According to MS2, trigonal CrTi$_2$CN$_2$ (P$\bar{3}$m1) has a magnetic moment of 0.43 μ_B/atom. According to PBEsol, orthorhombic MnNbZr (Imma) has a magnetic moment of 0.05 μ_B/atom.